Calculated properties

At the r²SCAN level, Er5P4S (I4/m) shows a phonon-limited resistivity at 300 K along the most conductive direction (r2SCAN) of 14.66 μΩ-cm.
At the r²SCAN level, 211 MAX phase vanadium aluminium carbide shows a phonon-limited resistivity at 300 K along the most conductive direction (r2SCAN) of 13.79 μΩ-cm.
According to r²SCAN, Ir4Cu (R-3m) has a phonon-limited resistivity at 300 K along the most conductive direction (r2SCAN) of 7.22 μΩ-cm, a ρ_max/ρ_min over crystal directions in r2SCAN of 1.28, a Ziman resistivity ρe-ph at T = 77 K (r²SCAN) of 1.17 μΩ-cm, a temperature coefficient of the phonon-limited resistivity at 300 K in r2SCAN of 0.361 % per K, an electron transport lifetime τtr at 300 K (Drude model, r2SCAN) of 10.3 fs and a plasma energy ħω_p (r2SCAN) of 7.79 eV.
According to r²SCAN, AuGeTe (P3m1) has a phonon-limited resistivity at 300 K along the most conductive direction (r2SCAN) of 19.12 μΩ-cm, a ρ_max/ρ_min over crystal directions in r2SCAN of 1.18, a Ziman resistivity ρe-ph at T = 77 K (r²SCAN) of 4.40 μΩ-cm, a temperature coefficient of the phonon-limited resistivity at 300 K in r2SCAN of 0.341 % per K, an electron transport lifetime τtr at 300 K (Drude model, r2SCAN) of 4.3 fs and a plasma energy ħω_p (r2SCAN) of 7.50 eV.